| formula | space group | theory | result |
|---|---|---|---|
| ScMg2Rh3 | #164 | r2SCAN | Drude plasma frequency 6.0 eV; Fermi velocity vF (rms) 0.73 ×10⁶ m/s; ħω_ln 17 meV; ħω̄_2 21 meV; λ⟨ω²⟩ 60 meV²; λ-weighted median phonon energy 16 meV |
| MgRuSn4 | #140 | r2SCAN | Drude plasma frequency 2.5 eV; Fermi velocity vF (rms) 0.45 ×10⁶ m/s; ħω_ln 14 meV; ħω̄_2 17 meV; λ⟨ω²⟩ 75 meV²; λ-weighted median phonon energy 16 meV |
| HoVB4 | #55 | PBEsol | Drude plasma frequency in the a direction 1.4 eV; ħω_p,b 1.6 eV; plasma energy along the c axis 2.2 eV |
| B19 MoIr | - | PBEsol + SOC | Drude plasma frequency 6.4 eV; Fermi velocity vF (rms) 0.58 ×10⁶ m/s; ħω_ln 21 meV; ħω̄_2 22 meV; λ⟨ω²⟩ 230 meV²; λ-weighted median phonon energy 23 meV |
| Sc5Ru4Pd | #123 | r2SCAN | Drude plasma frequency in the a direction 5.7 eV; plasma energy along the c axis 5.3 eV |
| FeCo5Ga4 | #123 | PBEsol | majority-spin plasma energy 3.2 eV; Fermi-level DOS of majority-spin electrons 0.25 per eV per atom; EPC constant λ (majority spin) 0.21; majority-spin transport electron-phonon coupling constant 0.19; minority-spin plasma energy 1.5 eV; density of states at the Fermi energy in the minority spin channel 0.17 per eV per atom |
| Ni5Ge3 | C2/c | PBEsol | Drude plasma frequency 3.5 eV; Fermi velocity vF (rms) 0.30 ×10⁶ m/s; total density of states at EF (spin up + spin down) 0.62 per eV per atom; electron-phonon coupling strength 0.36; λtr 0.39; phonon energy ħω where cumulative λtr(ω) reaches λtr/2 14 meV |
| Bi-IV | Cmce | PBEsol + SOC | Drude plasma frequency in the a direction 3.7 eV; ħω_p,b 4.1 eV; plasma energy along the c axis 4.3 eV |
| CsGa7 | #166 | r2SCAN | Drude plasma frequency in the a direction 3.1 eV; plasma energy along the c axis 0.98 eV |
| Sr2PdPt3Al4 | #115 | PBEsol + SOC | Drude plasma frequency in the a direction 4.6 eV; plasma energy along the c axis 3.1 eV |
| Ti8CuAg3 | #123 | r2SCAN | Drude plasma frequency 3.0 eV; Fermi velocity vF (rms) 0.33 ×10⁶ m/s; total density of states at EF (spin up + spin down) 0.54 per eV per atom; electron-phonon coupling strength 0.34; λtr 0.33; phonon energy ħω where cumulative λtr(ω) reaches λtr/2 17 meV |
| BaGe6 | #63 | r2SCAN | Drude plasma frequency 4.5 eV; Fermi velocity vF (rms) 0.71 ×10⁶ m/s; ħω_ln 11 meV; ħω̄_2 15 meV; λ⟨ω²⟩ 150 meV²; λ-weighted median phonon energy 10 meV |
| YCu4Al | Cmmm | r2SCAN | Drude plasma frequency 6.1 eV; Fermi velocity vF (rms) 0.68 ×10⁶ m/s; total density of states at EF (spin up + spin down) 0.46 per eV per atom; electron-phonon coupling strength 0.33; λtr 0.34; phonon energy ħω where cumulative λtr(ω) reaches λtr/2 15 meV |
| FeB-type TiB | - | r2SCAN | Drude plasma frequency 4.5 eV; Fermi velocity vF (rms) 0.42 ×10⁶ m/s; ħω_ln 39 meV; ħω̄_2 46 meV; λ⟨ω²⟩ 610 meV²; λ-weighted median phonon energy 35 meV |
| GdZnSn2 | #129 | PBEsol | Drude plasma frequency for carriers of each spin separately 3.1 eV; Fermi-level DOS for each spin direction 0.22 per eV per atom; λep in each spin channel 0.51; λtr (each spin) 0.53 |
| Sc3As2Se | #71 | r2SCAN | Drude plasma frequency 4.1 eV; Fermi velocity vF (rms) 0.66 ×10⁶ m/s; total density of states at EF (spin up + spin down) 0.30 per eV per atom; electron-phonon coupling strength 0.21; λtr 0.26; phonon energy ħω where cumulative λtr(ω) reaches λtr/2 25 meV |